crystal; symmetry; system; theory; remark; result
SiH2Cl2* → SiH2Cl* + Cl* on Ni/Si-terminated NiSi(111) with 1.9 Cp/nm² preadsorbed; -; 1.54 nm² cell; rev-vdW-DF2; "not checked against measurements; an adsorbed state may be short-lived"; energy change of the surface reaction, each species adsorbed on its own -1.48 eV
bare Pt(111); -; ordered monolayer of the sulfonic acid C6H6O3S (R-SO3H → RSO3* + ½ H2, R = phenyl), 3.75 molecules per nm², 1 per cell; r²SCAN+rVV10 on rev-vdW-DF2 geometries; "not checked against measurements; includes a rearrangement of the surface"; reaction energy per molecule relative to the uncoated surface and gas-phase molecules (negative = favorable) -0.95 eV
monoclinic HfO2; P21/c; Ca on Hf's site next to Si on Hf's site, in its lowest form at each charge; DD-r²SCAN; not checked against measurements; "minimum principal component of the elastic dipole tensor, charge state -2, Fermi level at the valence band maximum (positive for expansion) -6.2 eV; P_2 (principal elastic dipole components ordered P_1 ≤ P_2 ≤ P_3, positive = expansive), q = -2, E_F = E_VBM 13.9 eV; most positive principal value of the elastic dipole tensor for charge state -2, Fermi level pinned at the VBM (positive for an expansive defect) 21.9 eV"
gaseous Ta(NH2)3; -; name: triamidotantalum; binary-encounter-Bethe (BEB) theory on G0W0 levels//ωB97X-D3(BJ); not checked against measurements; "maximum total ionisation cross section by electron impact 15.9 Å²; electron impact energy at maximum σ_ion 64 eV"